DFT results

1. intermetallic Zr2Zn [I4/mmm, no. 139], Zr 3d5/2 core-level photoemission: HSE06 binding energy with respect to E_F 178.01 eV
2. orthorhombic holmium orthoferrite: r2SCAN+U phonon cutoff frequency 655 cm⁻¹, DOS-weighted average phonon frequency ω_av 332 cm⁻¹, Debye temperature from the first moment of the phonon density of states 636 K, largest phonon band gap 27 cm⁻¹, zero-point energy (ZPE) 61.7 meV atom⁻¹, specific heat capacity at constant volume c_V (T = 298 K) 0.367 kJ/(kg K)
3. MgNiTi2O6 [R3]: r2SCAN+U rms displacement of Mg along c at 298 K 0.072 Å, rms thermal displacement of Mg atoms normal to the c axis at 298 K 0.071 Å, rms displacement of Ni along c at 298 K 0.065 Å, rms thermal displacement of Ni atoms normal to the c axis at 298 K 0.064 Å, rms displacement of Ti along c at 298 K 0.061 Å, rms thermal displacement of Ti atoms normal to the c axis at 298 K 0.060 Å
4. C1 F2 Y2 [P-3m1, no. 164], at T = 600 K: r2SCAN frequency at which the normalised accumulated lattice thermal conductivity for 100 nm crystallites reaches 50% 111 cm⁻¹, frequency at which the normalised accumulated lattice thermal conductivity for 100 nm crystallites reaches 90% 313 cm⁻¹
5. Bi1 S3 Sb3 Te3 [Cm, no. 8]: r2SCAN and r2SCAN+rVV10 (remark: has imaginary modes) ε_∞ 18.4, optical refractive index 4.29, birefringence 1.137, below-bandgap Fresnel reflectance 0.387, electronic polarizability 60.6 Å³ per formula unit, highest polar LO phonon frequency 266 cm⁻¹
6. Al2Se3 (aluminum selenide) [Cc, no. 9]: r2SCAN ε_∞ 5.34, lattice contribution to the permittivity ε_latt 3.06, optical refractive index 2.31, birefringence 0.056, below-bandgap Fresnel reflectance 0.157, electronic polarizability 17.9 Å³ per formula unit
7. MgCu2 Laves phase: r2SCAN relative increase in electrical resistivity with temperature at 300 K 0.36 % per K, ρ(77 K) 0.71 μΩ·cm, ρ_wire (8 nm, 300 K, best of three axes) 15 μΩ·cm, current-weighted electron mean free path at 300 K 19 nm, τ_Drude (300 K) 17 fs, κ_el at 300 K from the Wiedemann–Franz relation 160 W/m·K
8. Ag1 S3 Sn2 Te1 [R-3m, no. 166], mobile electrons: r2SCAN with spin–orbit coupling (remark: The undoped crystal's own electrons and holes change the coefficient by 10 μV/K or more up to 10¹⁹ per cm³ at 300 K, up to 10²⁰ at 600 K and up to 10²⁰ at 900 K, and the second set's often at heavier doping and lower temperature too. Those values hang on the gap, and on giving electrons and holes the same relaxation time. r2SCAN usually makes a gap too narrow. HSE06 gives these bands a gap of 0.49 eV) thermoelectric power at 900 K and a carrier density of 1e+18 cm⁻³ -53 μV/K, thermoelectric power at 900 K and a carrier density of 1e+19 cm⁻³ -60 μV/K, thermoelectric power at 900 K and a carrier density of 1e+20 cm⁻³ -115 μV/K, thermoelectric power at 900 K and a carrier density of 1e+21 cm⁻³ -109 μV/K